Computed values

Calculations on a Zn atom (bonded to 5 O; 3.93 Å from the defect) at interstitial H (charge +1; as a hydroxyl; nearest metals Zn at 2.5 Å, Ga at 2.5 Å, In at 2.6 Å, In at 3.4 Å and In at 3.4 Å) in amorphous-phase InGaZnO4 with r²SCAN (remark: not checked against measurements; a learned potential made the glass; without the cell's charged background, about 0.2 eV higher per unit of positive charge; with the core hole its sign may differ) yield a Zn 1s binding energy shift without final-state effects, relative to the Zn average in the defect-free film of 0.12 eV and an initial-state zinc 1s core-electron binding energy minus that of the same atom without the defect of 0.08 eV.